Simulation summary

We ran r2SCAN+rVV10 on a P-42_1m BaS3(001)/Fd-3m C(100) stack and found that its ideal work of separation (W_sep) is 1.56 J m-2, its smallest cross-interface atomic separation is 1.80 angstrom and its interfacial dipole is -0.284 eV.
When Im-3m Cr(110) on P-6m2 WC(10-10) is calculated with r2SCAN+rVV10, the ideal work of separation (W_sep) is 5.77 J m-2, the smallest cross-interface atomic separation is 1.89 angstrom and the V_CPD is -0.742 eV.
When a P-31m PbSb2O6(10-11)/R-3m MgB9N(10-11) stack is calculated with r2SCAN+rVV10, the ideal work of separation (W_sep) is 2.85 J m-2, the smallest cross-interface atomic separation is 1.44 angstrom and the interfacial dipole is 0.256 eV.
When R-3c Al2O3(0001) on P-3m1 BaMg2Bi2(0001) is calculated with r2SCAN+rVV10, the ideal work of separation (W_sep) is 1.94 J m-2, the smallest cross-interface atomic separation is 2.25 angstrom and the interfacial dipole is -0.599 eV.
When a Fm-3m Ir(111)/Pm-3m HoTl(111) stack is calculated with r2SCAN+rVV10, the ideal work of separation (W_sep) is 3.80 J m-2, the smallest cross-interface atomic separation is 2.70 angstrom and the V_CPD is 2.67 eV.
We ran r2SCAN+rVV10 on a F-43m TaRuSb(100)/I-4 ZnGa2Te4(100) stack and found that its ideal work of separation (W_sep) is 1.37 J m-2, its smallest cross-interface atomic separation is 2.58 angstrom and its interfacial dipole is -1.41 eV.
We ran r2SCAN+rVV10 on P42/nmc HfO2(101) on P63/mmc InSe(0001) and found that its ideal work of separation (W_sep) is 0.355 J m-2, its smallest cross-interface atomic separation is 3.09 angstrom and its interfacial dipole is 0.324 eV.
We ran r2SCAN+rVV10 on a Fm-3m Al(110)/C2/m ZnV2O6(001) stack (remark: this method failed a lab check: work of separation) and found that its ideal work of separation (W_sep) is 1.41 J m-2.
We ran r2SCAN+rVV10 on P-1 HfZrO4(001) [baddeleyite (001)] on Pnma Sr2Sn(100) and found that its ideal work of separation (W_sep) is 1.03 J m-2, its smallest cross-interface atomic separation is 2.38 angstrom and its interfacial dipole is 1.30 eV.
We ran r2SCAN+rVV10 on a Fm-3m Au(100)/Cmcm ZrSi2(010) stack and found that its ideal work of separation (W_sep) is 2.94 J m-2, its smallest cross-interface atomic separation is 2.42 angstrom and its V_CPD is 0.911 eV.
We ran r2SCAN+rVV10 on Mo(110) on TaC(110) (rock salt structure) and found that its separation work is 5.20 J m-2, its work of adhesion (capped at twice the metal surface energy) is 5.20 J m-2, its contact angle θ is 57.1 degrees and its interface spacing is 1.97 angstrom.
We ran r2SCAN+rVV10 on P-3m1 Ag2F(10-10) on P63mc InN(10-10), fit 2 (remark: this method failed a lab check: work of separation) and found that its ideal work of separation (W_sep) is 2.07 J m-2.